Q: What does GGA-PBEsol give for the band of the O-H stretch of hydrogen-bonded OH bonded to Si (2 modes per cell) at the reacting site before the step Hf-O-H* + AlMe3 → Hf-O-AlMe2* + CH4 (earlier: HfCl4 binds at O-H and loses Cl as HCl, then H2O replaces the grafted group's Cl with OH, releasing HCl (three times)) on Q³ α-cristobalite SiO2(101) surface (4.9 SiOH nm⁻²) (simulation cell of 1.6 nm²) (remark: not checked against measurements; rough, from few k-points)?
A: The infrared intensity (per cell, summed over both in-plane directions) is 3500 km/mol.